Sr4Zn3SF13 in P-62m, middle pair; r²SCAN+rVV10; net spin magnetisation per cell 2 Bohr magnetons; highest spin moment of any atom 0.587 Bohr magnetons
tantalum tungsten molybdenum oxide Ta$_{2}$WMoO$_{11}$ in R3m, #160, Zr$_{Ta}$ (site 2 of 2), 1 in 4; LAK; net spin magnetisation per cell 0.998 Bohr magnetons; highest spin moment of any atom 0.260 Bohr magnetons
B3 AlSb, Ge$_{Al}$, 1 in 27; DFT (LDA) (remark: doubtful); net spin magnetisation per cell 0.000 Bohr magnetons; highest spin moment of any atom 0.000 Bohr magnetons
Y$_{2}$H$_{2}$BrI$_{3}$ in P3m1, #156, neutral V$_{Y}$ (site 1 of 2), 32-atom cell; TASK (remark: doubtful: the moment doesn't fit the electron count, so bands are partly filled on this k-mesh); net spin magnetisation per cell 2.535 Bohr magnetons; highest spin moment of any atom 0.204 Bohr magnetons
α-quartz SiO$_{2}$, Be$_{Si}$, 1 in 9; DFT (r2SCAN); net spin magnetisation per cell 2 Bohr magnetons; highest spin moment of any atom 0.403 Bohr magnetons
lanthanum manganese gold nitride La$_{2}$MnAuN in P4/mmm, #123, Co$_{Mn}$, 16.7% Co; hybrid DFT (HSE06) (remark: doubtful); net spin magnetisation per cell 16.4 Bohr magnetons; highest spin moment of any atom 3.949 Bohr magnetons
thallium cobalt chloride TlCoCl$_{3}$ in P6$_{3}$/mmc, #194, neutral O$_{i}$, 30-atom cell; HISS; net spin magnetisation per cell 18 Bohr magnetons; highest spin moment of any atom 2.725 Bohr magnetons
InAl5AsSb5 in P3m1, Pb substituting for Al (site 1 of 5), 1 in 20; DD-r²SCANH (remark: doubtful); net spin magnetisation per cell 0.000 Bohr magnetons; highest spin moment of any atom 0.000 Bohr magnetons
cesium sodium lead fluoride CsNaPbF$_{6}$ in P312, #149, neutral F$_{i}$, 27-atom cell; DFT (r2SCAN); net spin magnetisation per cell 1 Bohr magnetons; highest spin moment of any atom 0.501 Bohr magnetons
Zr5MnSb3 in P63/mcm, Ti substituting for Zr (8-fold site), 1 in 20; hybrid DFT (HSE06) (remark: doubtful); net spin magnetisation per cell 14.87 Bohr magnetons
platinum silver selenide Pt$_{2}$AgSe$_{4}$ in P2/m, #10, neutral V$_{Ag}$, 28-atom cell; DFT (r2SCAN) (remark: doubtful: the moment doesn't fit the electron count, so bands are partly filled on this k-mesh); net spin magnetisation per cell 0.750 Bohr magnetons; highest spin moment of any atom 0.180 Bohr magnetons
monoclinic WO$_{3}$ in P2$_{1}$/c, #14, Co$_{W}$ (site 1 of 2), 1 in 8; DFT-PBEsol; net spin magnetisation per cell 3 Bohr magnetons; highest spin moment of any atom 1.314 Bohr magnetons
magnesium tantalum oxide MgTa$_{2}$O$_{6}$ in P4$_{2}$/mnm, #136, Mn$_{Mg}$, 1 in 4; DFT (r2SCAN); net spin magnetisation per cell 5 Bohr magnetons
gadolinium niobium oxide GdNbO$_{4}$ in C2/c, #15, Cu$_{Nb}$, 12.5% Cu; DFT-PBEsol; net spin magnetisation per cell 56 Bohr magnetons; highest spin moment of any atom 6.867 Bohr magnetons
aluminum oxide Al$_{2}$O$_{3}$ in Pm, #6, Sn$_{Al}$ (site 6 of 6), 1 in 12; DFT (r2SCAN); net spin magnetisation per cell 1 Bohr magnetons; highest spin moment of any atom 0.194 Bohr magnetons
aluminum vanadium oxide AlVO$_{4}$ in Pnc2, #30, Br$_{O}$ (next to 2 Al and 1 V), 1 in 16; HLE16; net spin magnetisation per cell 1.001 Bohr magnetons; highest spin moment of any atom 1.363 Bohr magnetons
tantalum vanadium oxide TaVO$_{5}$ in Pnma, #62, Cr$_{V}$, 1 in 4; TM; net spin magnetisation per cell 1 Bohr magnetons; highest spin moment of any atom 0.805 Bohr magnetons
Cd$_{2}$MnSbO$_{6}$ in C2/m, #12, Cu$_{Cd}$, 1 in 8; AM05 (remark: not the ground state); net spin magnetisation per cell 15 Bohr magnetons; highest spin moment of any atom 3.593 Bohr magnetons
α-AgGaO2 in R-3m, Mo substituting for Ga, 1 in 7; vdW-DF-cx; net spin magnetisation per cell 2.926 Bohr magnetons; highest spin moment of any atom 2.197 Bohr magnetons
orthorhombic SiS$_{2}$, Rh$_{Si}$, 25% Rh; HLE17; net spin magnetisation per cell 0.989 Bohr magnetons; highest spin moment of any atom 0.489 Bohr magnetons
CaMnGe$_{2}$O$_{7}$ in C2, #5, neutral Mn$_{Ge}$, 33-atom cell; DFT-PBEsol; net spin magnetisation per cell 12 Bohr magnetons; highest spin moment of any atom 2.669 Bohr magnetons
Ga4AlP2Sb3 in Cm, Se substituting for P (next to 1 Al and 3 Ga), 1 in 6; DFT-PBEsol (remark: doubtful); net spin magnetisation per cell 0.374 Bohr magnetons; highest spin moment of any atom 0.029 Bohr magnetons
CsH$_{4}$MnO$_{2}$F$_{4}$ in C2/c, #15, neutral V$_{H}$ (site 2 of 2), 24-atom cell; LDA+U; net spin magnetisation per cell 7 Bohr magnetons; highest spin moment of any atom 3.749 Bohr magnetons
Ag$_{2}$MnGeS$_{4}$ in I$\bar{4}$, #82, neutral V$_{Mn}$, 32-atom cell; DFT (r2SCAN); net spin magnetisation per cell 3 Bohr magnetons; highest spin moment of any atom 4.354 Bohr magnetons